| Crystal | Symmetry | System | Theory | Remark | Result | observed |
|---|---|---|---|---|---|---|
| Zr4CoPd | P4/mcc | - | PET-OMat-S (machine-learned potential) | - | elastic stiffness coefficient c44 22.02 GPa; VRH Poisson's ratio 0.429; longitudinal wave velocity of the polycrystalline aggregate 4.263 km/s; polycrystalline transverse sound velocity 1.503 km/s; ΘD (elastic) 189.3 K | - |
| TaZrAlO6 | No. 102 | - | LDA | - | effective mass of electrons 1.07 m_e | - |
| Cu3AgGe4P4S4 | R3m | - | PET-MAD-S 1.6 (machine-learned potential) | - | bulk modulus B 74 GPa | - |
| titanium disilicide | No. 153 | Sn atom occupying a Ti lattice site, 1-in-9 replacement | r2SCAN+SOC | - | N(E) within ~0.4 eV of EF 0.360 states/eV per atom | - |
| KYTe2 | R-3m | Sb substituting for Te, 1 in 14 | SevenNet-0+D3(BJ) (machine-learned potential) | - | substitution energy 1.53 eV | - |
| BPSe4 | I-4 | - | HSE06 | - | calculated band gap 2.12 eV | - |
| Sn2PdZr6 | No. 157 | - | LDA | - | N(E) within ~0.4 eV of EF 1.023 states/eV per atom | - |
| AlCo8B3 | No. 89 | - | r²SCAN | - | N(E) within ~0.4 eV of EF 0.715 states/eV per atom; near-EF spin polarization -64.39 %; maximum local spin moment 1.455 Bohr magnetons; mixing enthalpy with respect to I4/mcm Co2B and I4/mcm Co2Al 51.51 meV/atom | - |
| Cu2PtSc4Mg | No. 166 | (10-10) surface plane, film 4.0 angstroms in thickness | r2SCAN+D3(BJ)-ATM | - | calculated band gap 0.00 eV | - |
| Co2PtSi2 | P4/mbm | (100) surface, 16.5 Å film | PBEsol | doubtful: a missing or small moment may come from starting with too little spin, or none | surface formation energy 2.27 J m-2 | - |
| In2AgNiPd | No. 156 | - | r²SCAN | - | atomic volume 18.1 Å3/atom | - |
| A15 Mo3Ge | - | Nb atom occupying a Ge lattice site, dopant: Nb, 25% | r²SCAN | - | N(E) within ~0.4 eV of EF 0.542 states/eV per atom | - |
| PdIrNb2 | - | thin film exposing the (110) face, ≈8 Å thick, Nb → V substitution at the outermost Nb sites | vdW-DF2 | - | N(E) within ~0.2 eV of EF 0.996 states/eV per atom | - |
| Pd4Sr2As3 | No. 119 | Au atom occupying a Pd lattice site (3-fold site), 1-in-20 replacement | r²SCAN | - | lattice parameter a 4.336 angstrom; c lattice constant 20.05 angstrom; average of the 3 shortest interatomic distances from the doping site 2.524 angstrom; ΔV_atom/V_atom 0.494 % | - |
| GaAl4N3As2 | No. 1 | - | PET-OMat-S+D3(BJ) (machine-learned potential) | - | atomic volume 14.5 Å3/atom | - |
| AlCdCuS3 | No. 8 | (010) surface plane, film 5.7 angstroms in thickness | r2SCAN+D3(BJ)-ATM | - | electron affinity (EA) 3.83 eV | - |
| AuNi2PtSc4 | No. 166 | - | SevenNet-0 (machine-learned potential) | without LO-TO splitting | highest optical phonon frequency at Γ 174 cm⁻¹ | - |
| Sc2TeSe | No. 166 | - | MS1 | - | N(E) within ~0.4 eV of EF 0.541 states/eV per atom | - |
| Zn5CdO6 | No. 8 | N atom occupying an O lattice site (site 5 of 6), dopant: N, 8.33% | LDA | - | M_tot per cell 1 Bohr magnetons; maximum local spin moment 0.525 Bohr magnetons | - |
| TaV2Si6 | C222 | - | OFR2 | - | N(E) within ~0.2 eV of EF 0.470 states/eV per atom | - |
| Sc3Se | - | thin film exposing the (001) face, ≈8 Å thick, Sc → In substitution at the outermost Sc sites | mBEEF | - | vacuum work function 4.01 eV | - |
| Al4Cu3 | No. 166 | - | r²SCAN | - | lattice parameter a 2.784 angstrom; c lattice constant 42.98 angstrom | - |
| SnGe2Si3N8 | Imm2 | - | RS-DDH | - | calculated widest band gap in the vicinity of the Fermi level 3.683 eV; calculated energy gap between occupied and unoccupied states 3.683 eV | - |
| Hg2CdSe3 | No. 9 | (010) surface plane, film 13.0 angstroms in thickness | HSE06 | doubtful: it includes the strain energy of another functional's geometry | surface formation energy 0.22 J m-2 | - |
| Ga2CoZr | No. 63 | neutral Ga on the Co site, 32 atoms per supercell, pure elements as reference | r2SCAN+rVV10 | doubtful: it includes the strain energy of another functional's geometry | E_f 0.20 eV | - |
| CoZrSi | No. 11 | (010) surface plane, film 7.5 angstroms in thickness | MACE-MPA-0 (machine-learned potential) | - | surface formation energy 2.32 J m-2 | - |
| In2Te | P-3m1 | - | SevenNet-l3i5 (machine-learned potential) | doubtful: it relaxed to a cell whose proportions differ from the given one's by over 8% | ΔHf -0.22 eV/atom | In2Te (phase not stated): formation enthalpy = -19 kcal/mol, or -0.275 eV/atom (298 K) |
| ZnHgSSe | No. 8 | Te atom occupying a S lattice site (next to 1 Hg and 3 Zn), 1-in-9 replacement | PET-OMat-S (machine-learned potential) | - | substitution energy 0.21 eV | - |
| Al8P7As | No. 38 | neutral vacancy on the P sublattice (site 2 of 5), 32 atoms per supercell, pure elements as reference | LDA | doubtful: it includes the strain energy of another functional's geometry | E_f 4.33 eV | - |
| Ta2Ir2AlSb | I-42d | - | PBEsol | - | elastic stiffness coefficient c13 151.8 GPa; elastic stiffness coefficient c33 290.8 GPa; elastic stiffness coefficient c44 92.78 GPa; VRH Poisson's ratio 0.317; longitudinal wave velocity of the polycrystalline aggregate 4.843 km/s; polycrystalline transverse sound velocity 2.508 km/s | - |
| Ti5SiCN3 | No. 44 | - | PET-MAD-S 1.6 (machine-learned potential) | - | Voigt–Reuss–Hill shear modulus 141.8 GPa; isotropic Young's modulus in the Voigt–Reuss–Hill (VRH) scheme 347.9 GPa; frequency of the highest optical mode at Γ in the computed cell 664.5 cm⁻¹; VRH Poisson's ratio 0.226; longitudinal wave velocity of the polycrystalline aggregate 9.062 km/s; polycrystalline transverse sound velocity 5.389 km/s | - |
| Ni3C | R-3c | Ir substituting for Ni, 1 in 24 | HSE06 | - | N(E) within ~0.4 eV of EF 0.358 states/eV per atom | - |